When CuPtTe3 (R3m, no. 160) is calculated with PBE with spin-orbit coupling, the ⟨ΔE_spin⟩ at EF (DFT-PBE) is 82 meV.